Simulation summary

Formula	Space group	System	Theory	Change in volume [%]
ZrSiC2	R3m	at 7.5 GPa	GGA-PBEsol	-4.091
Pb5HfC3Ge3	P3m1	at 8 GPa	GGA-PBEsol	-9.526
AlYO3	R32	at 2 GPa	GGA-PBEsol	-1.092
In4C2Ge	R3m	at 8 GPa	rev-vdW-DF2	-11.72
SnHfPb2O6	P4/mmm	at 8 GPa	GGA-PBEsol	-4.120
TaAlO4	P-4m2	at 12 GPa	GGA-PBE	-5.645
1:2 ordered perovskite Nb2MgBa3O9	-	at 2.5 GPa	r²SCAN	-1.663
AlMoTiC	P-3m1	at 6 GPa	GGA-PBEsol	-3.277
ordered Zr0.6Ti0.4O2	I4/mmm	at 1.5 GPa	GGA-PBE	-0.623
GaCdCuO3	P3m1	at 8 GPa	r²SCAN	-4.744
Co7GeSi	P3m1	at 3 GPa	GGA-PBE	-1.450
Hf2N	P42/mnm	at 8 GPa	r²SCAN	-3.495
PbAl2HfO6	I-42m	at 5 GPa	GGA-PBEsol	-2.382
AlMgNi6C2	P4/mmm	at 10 GPa	GGA-PBE	-4.633
AgAsSe2	R-3m	at 2 GPa	r²SCAN	-2.586
Al2CaSrO6	P4/mmm	at 9 GPa	GGA-PBE	-5.093
L10 PdFe	P4/mmm	at 5 GPa	GGA-PBEsol	-2.359
Sn3SeTe2	P-3m1	at 4 GPa	GGA-PBEsol	-6.716
SnCdS2	P4mm	at 2 GPa	rev-vdW-DF2	-8.092
Nb2ZrN3	P-3m1	at 2 GPa	GGA-PBEsol	-0.637
Ba3SnTi2O9	P4/mmm	at 16 GPa	GGA-PBE	-8.197
Al2YLaO6	I-42m	at 3 GPa	GGA-PBEsol	-1.407
ZrAl2MgO6	R32	at 4.5 GPa	GGA-PBE	-2.281
SbNbTe4	P-6m2	at 2 GPa	PBE+D3(BJ)	-5.522
ordered Zr0.75Hf0.25O2	P4/mmm	at 3 GPa	r²SCAN	-1.123
NbMoN2	P-3m1	at 15 GPa	r²SCAN	-3.955
TaLaCd2N4	I-4m2	at 6 GPa	GGA-PBEsol	-3.709
SnRuSr2O6	P4/mmm	at 5 GPa	r²SCAN	-2.669
GeSiCSn	P3m1	at 8 GPa	GGA-PBEsol	-7.335
Mg3CdZn2O6	P3m1	at 7.5 GPa	GGA-PBEsol	-4.116
BeLa2Sb2Te	P-6m2	at 3 GPa	r²SCAN	-7.087
Ge2SbAlTe5	P3m1	at 6 GPa	rVV10	-10.50